First-principles data

rock salt titanium(IV) carbide by r2SCAN (remark: metallic, and in good metals electrons carry most of the heat) => Wiedemann–Franz electronic thermal conductivity at 300 K 63 W/(m·K), ratio of bulk modulus to shear modulus 1.37, longitudinal speed of sound 10.3 km/s, transverse speed of sound 6.27 km/s, mean acoustic wave velocity 6.93 km/s, Debye temperature T_D 953 K, κ_min 2.7 W/(m·K) [measured: longitudinal speed of sound 10.09 km/s (ceramic, 96% dense, pulse-echo ultrasonic), transverse speed of sound 6.1 km/s (ceramic, 96% dense, pulse-echo ultrasonic), Debye temperature 923 K]
SrAg2Si2 [I4/mmm] by r2SCAN (remark: metallic, and in good metals electrons carry most of the heat) => Wiedemann–Franz electronic thermal conductivity at 300 K 72 W/(m·K), ratio of bulk modulus to shear modulus 1.67, longitudinal speed of sound 4.86 km/s, transverse speed of sound 2.81 km/s, mean acoustic wave velocity 3.11 km/s, Debye temperature T_D 340 K, κ_min 0.79 W/(m·K)
Al1 Cu3 Ge4 Sr2 [No. 115] by r2SCAN (remark: metallic, and in good metals electrons carry most of the heat) => Wiedemann–Franz electronic thermal conductivity at 300 K 35 W/(m·K), ratio of bulk modulus to shear modulus 1.81, longitudinal speed of sound 4.75 km/s, transverse speed of sound 2.68 km/s, mean acoustic wave velocity 2.98 km/s, Debye temperature T_D 333 K, κ_min 0.79 W/(m·K)
Rh3 Sc1 Y2 [No. 123] by r2SCAN (remark: metallic, and in good metals electrons carry most of the heat) => Wiedemann–Franz electronic thermal conductivity at 300 K 140 W/(m·K), ratio of bulk modulus to shear modulus 3.14, longitudinal speed of sound 4.79 km/s, transverse speed of sound 2.27 km/s, mean acoustic wave velocity 2.55 km/s, Debye temperature T_D 286 K, κ_min 0.73 W/(m·K)
Ti4AuAsN2 [P-6m2] by r2SCAN (remark: metallic, and in good metals electrons carry most of the heat) => Wiedemann–Franz electronic thermal conductivity at 300 K 21 W/(m·K), ratio of bulk modulus to shear modulus 2.20, longitudinal speed of sound 6.24 km/s, transverse speed of sound 3.32 km/s, mean acoustic wave velocity 3.71 km/s, Debye temperature T_D 468 K, κ_min 1.3 W/(m·K)
D023 MnPd₃ by r2SCAN (remark: metallic, and in good metals electrons carry most of the heat) => electronic contribution to the thermal conductivity (WF law, PBEsol, 300 K) 43 W/(m·K), ratio of bulk modulus to shear modulus 2.94, longitudinal speed of sound 4.75 km/s, transverse speed of sound 2.30 km/s, mean acoustic wave velocity 2.58 km/s, Debye temperature T_D 313 K, κ_min 0.86 W/(m·K)
C2 Ga1 Hf4 In1 [No. 187] by r2SCAN (remark: metallic, and in good metals electrons carry most of the heat) => Wiedemann–Franz electronic thermal conductivity at 300 K 46 W/(m·K), ratio of bulk modulus to shear modulus 1.37, longitudinal speed of sound 5.02 km/s, transverse speed of sound 3.05 km/s, mean acoustic wave velocity 3.37 km/s, Debye temperature T_D 391 K, κ_min 0.94 W/(m·K)
Dy1 In5 Rh1 [No. 123] by r2SCAN (remark: metallic, and in good metals electrons carry most of the heat) => Wiedemann–Franz electronic thermal conductivity at 300 K 52 W/(m·K), ratio of bulk modulus to shear modulus 2.04, longitudinal speed of sound 3.89 km/s, transverse speed of sound 2.12 km/s, mean acoustic wave velocity 2.36 km/s, Debye temperature T_D 248 K, κ_min 0.56 W/(m·K)
RhTe2 [Pa-3] by r2SCAN (remark: metallic, and in good metals electrons carry most of the heat) => Wiedemann–Franz electronic thermal conductivity at 300 K 16 W/(m·K), ratio of bulk modulus to shear modulus 1.87, longitudinal speed of sound 4.52 km/s, transverse speed of sound 2.52 km/s, mean acoustic wave velocity 2.81 km/s, Debye temperature T_D 295 K, κ_min 0.66 W/(m·K)
YScPdCu [F-43m] by r2SCAN (remark: metallic, and in good metals electrons carry most of the heat) => electronic contribution to the thermal conductivity (WF law, PBEsol, 300 K) 28 W/(m·K), ratio of bulk modulus to shear modulus 3.45, longitudinal speed of sound 4.49 km/s, transverse speed of sound 2.05 km/s, mean acoustic wave velocity 2.31 km/s, Debye temperature T_D 256 K, κ_min 0.66 W/(m·K)
FeNi7 [Fm-3m] by r2SCAN (remark: metallic, and in good metals electrons carry most of the heat) => electronic contribution to the thermal conductivity (WF law, PBEsol, 300 K) 370 W/(m·K), ratio of bulk modulus to shear modulus 2.08, longitudinal speed of sound 6.23 km/s, transverse speed of sound 3.37 km/s, mean acoustic wave velocity 3.77 km/s, Debye temperature T_D 509 K, κ_min 1.5 W/(m·K)
MnPt (platinum manganese) [No. 123] by r2SCAN (remark: metallic, and in good metals electrons carry most of the heat) => electronic contribution to the thermal conductivity (WF law, PBEsol, 300 K) 67 W/(m·K), ratio of bulk modulus to shear modulus 1.91, longitudinal speed of sound 4.68 km/s, transverse speed of sound 2.59 km/s, mean acoustic wave velocity 2.89 km/s, Debye temperature T_D 351 K, κ_min 0.91 W/(m·K)
Al1 Si3 Sr2 [No. 44] by r2SCAN (remark: metallic, and in good metals electrons carry most of the heat) => Wiedemann–Franz electronic thermal conductivity at 300 K 19 W/(m·K), ratio of bulk modulus to shear modulus 1.39, longitudinal speed of sound 5.65 km/s, transverse speed of sound 3.42 km/s, mean acoustic wave velocity 3.78 km/s, Debye temperature T_D 393 K, κ_min 0.85 W/(m·K)
Ge3 N1 Ti5 [No. 193] by r2SCAN (remark: metallic, and in good metals electrons carry most of the heat) => Wiedemann–Franz electronic thermal conductivity at 300 K 11 W/(m·K), ratio of bulk modulus to shear modulus 1.43, longitudinal speed of sound 7.09 km/s, transverse speed of sound 4.27 km/s, mean acoustic wave velocity 4.72 km/s, Debye temperature T_D 581 K, κ_min 1.5 W/(m·K)
Ag1 Ca1 Pd1 Y1 [No. 216] by r2SCAN (remark: metallic, and in good metals electrons carry most of the heat) => Wiedemann–Franz electronic thermal conductivity at 300 K 64 W/(m·K), ratio of bulk modulus to shear modulus 2.60, longitudinal speed of sound 4.04 km/s, transverse speed of sound 2.04 km/s, mean acoustic wave velocity 2.28 km/s, Debye temperature T_D 241 K, κ_min 0.57 W/(m·K)
Ir1 La1 [No. 194] by r2SCAN (remark: metallic, and in good metals electrons carry most of the heat) => Wiedemann–Franz electronic thermal conductivity at 300 K 36 W/(m·K), ratio of bulk modulus to shear modulus 3.20, longitudinal speed of sound 3.59 km/s, transverse speed of sound 1.69 km/s, mean acoustic wave velocity 1.90 km/s, Debye temperature T_D 193 K, κ_min 0.45 W/(m·K)
Pd5 Se4 [No. 14] by r2SCAN (remark: metallic, and in good metals electrons carry most of the heat) => electronic contribution to the thermal conductivity (WF law, PBEsol, 300 K) 19 W/(m·K), ratio of bulk modulus to shear modulus 3.71, longitudinal speed of sound 4.24 km/s, transverse speed of sound 1.89 km/s, mean acoustic wave velocity 2.13 km/s, Debye temperature T_D 239 K, κ_min 0.63 W/(m·K)
La2 Mg1 Ni2 [No. 127] by r2SCAN (remark: metallic, and in good metals electrons carry most of the heat) => Wiedemann–Franz electronic thermal conductivity at 300 K 11 W/(m·K), ratio of bulk modulus to shear modulus 2.69, longitudinal speed of sound 3.72 km/s, transverse speed of sound 1.85 km/s, mean acoustic wave velocity 2.08 km/s, Debye temperature T_D 219 K, κ_min 0.52 W/(m·K)
Mn1 P1 Zr1 [No. 62] by r2SCAN (remark: metallic, and in good metals electrons carry most of the heat) => electronic contribution to the thermal conductivity (WF law, PBEsol, 300 K) 8.5 W/(m·K), ratio of bulk modulus to shear modulus 1.43, longitudinal speed of sound 6.82 km/s, transverse speed of sound 4.10 km/s, mean acoustic wave velocity 4.54 km/s, Debye temperature T_D 550 K, κ_min 1.4 W/(m·K)
beta-PdZn [No. 123] by r2SCAN (remark: metallic, and in good metals electrons carry most of the heat) => Wiedemann–Franz electronic thermal conductivity at 300 K 190 W/(m·K), ratio of bulk modulus to shear modulus 2.66, longitudinal speed of sound 4.87 km/s, transverse speed of sound 2.43 km/s, mean acoustic wave velocity 2.73 km/s, Debye temperature T_D 338 K, κ_min 0.94 W/(m·K)
N1 Sc1 Zr1 [No. 156] by r2SCAN (remark: metallic, and in good metals electrons carry most of the heat) => electronic contribution to the thermal conductivity (WF law, PBEsol, 300 K) 19 W/(m·K), ratio of bulk modulus to shear modulus 2.60, longitudinal speed of sound 6.01 km/s, transverse speed of sound 3.03 km/s, mean acoustic wave velocity 3.39 km/s, Debye temperature T_D 399 K, κ_min 1.0 W/(m·K)
Cd3 Y1 [No. 63] by r2SCAN (remark: metallic, and in good metals electrons carry most of the heat) => Wiedemann–Franz electronic thermal conductivity at 300 K 38 W/(m·K), ratio of bulk modulus to shear modulus 2.51, longitudinal speed of sound 3.57 km/s, transverse speed of sound 1.82 km/s, mean acoustic wave velocity 2.04 km/s, Debye temperature T_D 213 K, κ_min 0.49 W/(m·K)
Er1 Ga3 [No. 221] by r2SCAN (remark: metallic, and in good metals electrons carry most of the heat) => Wiedemann–Franz electronic thermal conductivity at 300 K 51 W/(m·K), ratio of bulk modulus to shear modulus 1.87, longitudinal speed of sound 3.95 km/s, transverse speed of sound 2.20 km/s, mean acoustic wave velocity 2.45 km/s, Debye temperature T_D 276 K, κ_min 0.66 W/(m·K)
Zr2AuZn [I4/mmm] by r2SCAN (remark: metallic, and in good metals electrons carry most of the heat) => electronic contribution to the thermal conductivity (WF law, PBEsol, 300 K) 30 W/(m·K), ratio of bulk modulus to shear modulus 3.61, longitudinal speed of sound 4.04 km/s, transverse speed of sound 1.82 km/s, mean acoustic wave velocity 2.05 km/s, Debye temperature T_D 228 K, κ_min 0.60 W/(m·K)
ordered Hf₂Se₀.₅S₀.₅ [No. 187] by r2SCAN (remark: metallic, and in good metals electrons carry most of the heat) => Wiedemann–Franz electronic thermal conductivity at 300 K 11 W/(m·K), ratio of bulk modulus to shear modulus 1.68, longitudinal speed of sound 4.56 km/s, transverse speed of sound 2.63 km/s, mean acoustic wave velocity 2.92 km/s, Debye temperature T_D 319 K, κ_min 0.74 W/(m·K)
Ag1 Al2 [No. 164] by r2SCAN (remark: metallic, and in good metals electrons carry most of the heat) => Wiedemann–Franz electronic thermal conductivity at 300 K 150 W/(m·K), ratio of bulk modulus to shear modulus 2.07, longitudinal speed of sound 5.46 km/s, transverse speed of sound 2.96 km/s, mean acoustic wave velocity 3.30 km/s, Debye temperature T_D 387 K, κ_min 0.98 W/(m·K)
Ag1 Pd3 [No. 65] by r2SCAN (remark: metallic, and in good metals electrons carry most of the heat) => Wiedemann–Franz electronic thermal conductivity at 300 K 90 W/(m·K), ratio of bulk modulus to shear modulus 3.11, longitudinal speed of sound 4.47 km/s, transverse speed of sound 2.12 km/s, mean acoustic wave velocity 2.38 km/s, Debye temperature T_D 285 K, κ_min 0.78 W/(m·K)
SrCaPdGa [Amm2] by r2SCAN (remark: metallic, and in good metals electrons carry most of the heat) => Wiedemann–Franz electronic thermal conductivity at 300 K 30 W/(m·K), ratio of bulk modulus to shear modulus 2.11, longitudinal speed of sound 3.50 km/s, transverse speed of sound 1.89 km/s, mean acoustic wave velocity 2.11 km/s, Debye temperature T_D 207 K, κ_min 0.44 W/(m·K)
BiCu3Se4 [I-42m] by r2SCAN (remark: metallic, and in good metals electrons carry most of the heat) => Wiedemann–Franz electronic thermal conductivity at 300 K 11 W/(m·K), ratio of bulk modulus to shear modulus 3.77, longitudinal speed of sound 3.69 km/s, transverse speed of sound 1.63 km/s, mean acoustic wave velocity 1.84 km/s, Debye temperature T_D 192 K, κ_min 0.47 W/(m·K)
Al1 N3 Zr4 [No. 194] by r2SCAN (remark: metallic, and in good metals electrons carry most of the heat) => Wiedemann–Franz electronic thermal conductivity at 300 K 12 W/(m·K), ratio of bulk modulus to shear modulus 1.55, longitudinal speed of sound 7.47 km/s, transverse speed of sound 4.40 km/s, mean acoustic wave velocity 4.88 km/s, Debye temperature T_D 599 K, κ_min 1.5 W/(m·K)
Ag1 Al3 Ge2 Sc3 [No. 189] by r2SCAN (remark: metallic, and in good metals electrons carry most of the heat) => Wiedemann–Franz electronic thermal conductivity at 300 K 13 W/(m·K), ratio of bulk modulus to shear modulus 1.80, longitudinal speed of sound 5.95 km/s, transverse speed of sound 3.36 km/s, mean acoustic wave velocity 3.74 km/s, Debye temperature T_D 425 K, κ_min 1.0 W/(m·K)
ScMgB4 [P6/mmm] by r2SCAN (remark: metallic, and in good metals electrons carry most of the heat) => Wiedemann–Franz electronic thermal conductivity at 300 K 67 W/(m·K), ratio of bulk modulus to shear modulus 1.17, longitudinal speed of sound 10.7 km/s, transverse speed of sound 6.78 km/s, mean acoustic wave velocity 7.46 km/s, Debye temperature T_D 1037 K, κ_min 2.9 W/(m·K)